{"formula": "otherwise H-covered Si(001)-2×1 with rebonded SB steps", "case": "reaction SiH2I2(g) → SiH2I* + I* (dissociative adsorption) at two neighbouring rebonded atoms at a step's foot (bare Si and bare Si), 4.73 nm² cell", "xc": "r²SCAN+rVV10", "Si-Si internuclear distance across the new bond in the optimized product structure [Å]": 2.36, "product-state bond length of the newly formed I–Si bond [Å]": 2.49}